Crystal, Case, Functional, Remark, net Bader charge of the silicon atom under attack [e], net Bader charge on the departing C [e], Bader charge of the molecule-derived F [e], Bader charge on the transferred H atom [e]
"hydrogenated amorphous silicon carbonitride (a-SiCN:H, 39 at.% H, Si36N22C28H54 cell)", "reaction Si-CH3 + HF → Si-F + CH4 of one molecule with one Si-CH3 bond, at one 1.87 Å bond picked as typical, with the attacked Si bonded to 1 H and 3 C, and the leaving C to 3 H and 1 Si at angles of 105°, 113° and 114° to the bond, with the molecule beside it, before it reacts", r2SCAN+rVV10, the glass is a bond-switching model, 2.74, -0.72, -0.81, 0.71